| crystal | symmetry | functional | result |
|---|---|---|---|
| Na2Mg3Pb2 | P42/mcm | r2SCAN meta-GGA | volume 26 Å³ per atom |
| (H3O)Ru3O6(SO4)2 | #160 | r2SCAN+rVV10 | resultant moment per magnetic site with spin orientations relaxed 0.45 Bohr magnetons |